First-principles data

crystal & system & theory & remark & E_th (thermochemical, 0 K) [eV] \\
\hline
the gas-phase dissociative electron attachment e⁻ + thd → (CH3)3CC(O)CHCO + tBu⁻ & parent molecule: the neutral radical of the 2,2,6,6-tetramethyl-3,5-heptanedionato ligand & PBE0-D3(BJ)//ωB97X-D3(BJ) & not checked against measurements & 1.07 \\
Cl⁻ + WBr2⁺ ion-pair channel of gas-phase WClBr2 under electron impact & - & r2SCAN-D4//ωB97X-D3(BJ) & not checked against measurements & 8.69 \\
Cl⁻ + IrF2Cl⁺ ion-pair channel of gas-phase IrF2Cl2 under electron impact & - & r2SCAN-D4//ωB97X-D3(BJ) & not checked against measurements; a ground state's spin is unsure & 9.52 \\
gas-phase dissociative electron attachment e⁻ + Ta(NEt)Br3 → TaBr3 + NEt⁻ & - & ωB97M-V//ωB97X-D3(BJ) & not checked against measurements; a ground state's spin is unsure & 5.92 \\
gas-phase dissociative ionization e⁻ + SbEt3 → SbEt2 + C2H5⁺ + 2 e⁻ & - & B2GP-PLYP-D3(BJ)//ωB97X-D3(BJ) & not checked against measurements & 10.41 \\
In(NCO)⁺ + NCO⁻ channel in the electron-impact ion-pair dissociation of gas-phase In(NCO)2 & - & PBE0-D3(BJ)//ωB97X-D3(BJ) & not checked against measurements & 7.66 \\
the gas-phase dissociative electron attachment e⁻ + SiClBrI → SiClI + Br⁻ & - & PBE0-D3(BJ)//ωB97X-D3(BJ) & not checked against measurements & -0.86 \\
H⁻ + InHF⁺ ion-pair channel of gas-phase InH2F under electron impact & - & ωB97M-V//ωB97X-D3(BJ) & not checked against measurements & 9.86 \\
the gas-phase ion-pair formation e⁻ + CuCp(C2Me2) → Cu(C2Me2)⁺ + Cp⁻ + e⁻ & C2Me2: 2-butyne & PBE0-D3(BJ)//ωB97X-D3(BJ) & not checked against measurements & 7.43 \\
gas-phase dissociative electron attachment e⁻ + ZnMe(OAc) → ZnMe + OAc⁻ & - & B2GP-PLYP-D3(BJ)//ωB97X-D3(BJ) & not checked against measurements & 1.35 \\
dissociative ionization of gas-phase SiH2I2 by electron impact to give SiHI2⁺ + H + 2e⁻ & - & r2SCAN-D4//ωB97X-D3(BJ) & not checked against measurements & 10.94 \\
gas-phase ion-pair formation e⁻ + (SiMeCl2)2 → CH3SiCl2SiCl2⁻ + CH3⁺ + e⁻ & parent molecule: 1,1,2,2-tetrachloro-1,2-dimethyldisilane & ωB97M-V//ωB97X-D3(BJ) & not checked against measurements & 10.65 \\
gas-phase dissociative ionization e⁻ + NiCl2(py) → NiCl2⁺ + pyridine + 2 e⁻ & py: pyridine & B2GP-PLYP-D3(BJ)//ωB97X-D3(BJ) & not checked against measurements; a ground state's spin is unsure & 12.93 \\
gas-phase DEA channel CF3COOH + e⁻ → CF3⁻ + HOCO & parent molecule: trifluoroacetic acid & ωB97M-V//ωB97X-D3(BJ) & not checked against measurements & 2.10 \\
gas-phase dissociative ionization e⁻ + TaCl4(acac) → TaCl4⁺ + acac + 2 e⁻ & acac: acetylacetonato & B2GP-PLYP-D3(BJ)//ωB97X-D3(BJ) & not checked against measurements & 11.66 \\
electron-induced loss of a singly charged chlorine cation from gas-phase NiCl2(NH3) leaving neutral NiCl(NH3) and 2 free electrons & - & r2SCAN-D4//ωB97X-D3(BJ) & not checked against measurements & 16.61 \\
gas-phase dissociative electron attachment e⁻ + Zr(NH2)3(NMe2) → Zr(NH2)3⁻ + NMe2 & - & ωB97M-V//ωB97X-D3(BJ) & not checked against measurements & 3.64 \\
the gas-phase dissociative electron attachment e⁻ + MoH4 → MoH3 + H⁻ & - & PBE0-D3(BJ)//ωB97X-D3(BJ) & not checked against measurements & 1.77 \\
dissociative ionization of gas-phase SnCl3Br by electron impact to give SnCl2Br⁺ + Cl + 2e⁻ & - & PBE0-D3(BJ)//ωB97X-D3(BJ) & not checked against measurements & 11.99 \\
gas-phase dissociative ionization e⁻ + Cu(OH)(dmap) → Cu(dmap) + OH⁺ + 2 e⁻ & dmap: 1-dimethylamino-2-propoxo & B2GP-PLYP-D3(BJ)//ωB97X-D3(BJ) & not checked against measurements & 15.67 \\
the gas-phase dissociative electron attachment e⁻ + SiBr(OMe)2 → SiBr(OMe) + OCH3⁻ & - & B2GP-PLYP-D3(BJ)//ωB97X-D3(BJ) & not checked against measurements & 1.42 \\
gas-phase dissociative ionization e⁻ + Te(vinyl)Cl → Te(vinyl)⁺ + Cl + 2 e⁻ & - & CCSD(T)//ωB97X-D3(BJ) & not checked against measurements & 10.84 \\
gas-phase negative ion formation via e⁻ + HfCl3I → HfCl3⁻ + I & - & CCSD(T)//ωB97X-D3(BJ) & not checked against measurements & 2.20 \\
gas-phase dissociative ionization e⁻ + TiCl2(OMe)2 → TiCl(OMe)2⁺ + Cl + 2 e⁻ & - & B2GP-PLYP-D3(BJ)//ωB97X-D3(BJ) & not checked against measurements & 11.42 \\
the gas-phase dissociative electron attachment e⁻ + CoMe2 → CoMe + CH3⁻ & - & ωB97M-V//ωB97X-D3(BJ) & not checked against measurements & 2.04 \\
gas-phase dissociative electron attachment e⁻ + Ir(C5Me5)(C2H4) → Ir(C5Me5)⁻ + C2H4 & - & ωB97M-V//ωB97X-D3(BJ) & not checked against measurements & 2.07 \\
the gas-phase dissociative electron attachment e⁻ + BFBr2 → BBr2⁻ + F & - & CCSD(T)//ωB97X-D3(BJ) & not checked against measurements & 5.29 \\
the gas-phase ion-pair formation e⁻ + InCl2(OCH2CF3) → InCl2⁻ + OCH2CF3⁺ (rearranged) + e⁻ & - & B2GP-PLYP-D3(BJ)//ωB97X-D3(BJ) & not checked against measurements & 7.61 \\
GeFBr2 + Br⁻ channel of DEA to gaseous GeFBr3 & - & B2GP-PLYP-D3(BJ)//ωB97X-D3(BJ) & not checked against measurements & -0.06 \\
the gas-phase dissociative ionization e⁻ + CoH2Cl → CoHCl⁺ (rearranged) + H + 2 e⁻ & - & r2SCAN-D4//ωB97X-D3(BJ) & not checked against measurements; a ground state's spin is unsure; a species has a lower, rearranged form & 9.95 \\
Cl⁻ + BCl(NCO)⁺ ion-pair channel of gas-phase BCl2(NCO) under electron impact & - & PBE0-D3(BJ)//ωB97X-D3(BJ) & not checked against measurements & 8.51 \\
electron-impact polar dissociation of GaF gas to F⁻ + Ga⁺ & - & CCSD(T)//ωB97X-D3(BJ) & not checked against measurements & 8.62 \\